Computed values

| Compound | Symmetry | System | Theory | Remark | Result |
|---|---|---|---|---|---|
| tetragonal Fe2Si3 | P-4c2 | - | PBEsol | doubtful: the gap is so narrow that the bands may be inverted | mh* (harmonic average over directions) 0.547 m_e |
| TaNbAs2 | Imm2 | +0.5% biaxial strain in the (001) plane | PET-OMat-S (machine-learned potential) | - | energy difference ΔE with respect to the unstrained lattice 0.849 meV per atom; mean in-plane stress σ∥ (positive = tensile) 1.525 GPa |
| half-Heusler HfPtGe | - | - | r²SCAN | without LO-TO splitting | maximum zone-center phonon frequency (no LO-TO splitting) 182 cm⁻¹ |
| trigonal ordered CuGa0.5Al0.5O2 | P-3m1 | uniaxial [11-20] strain of -0.5% | SevenNet-0 (machine-learned potential) | - | atomic volume 10.8 A^3/atom |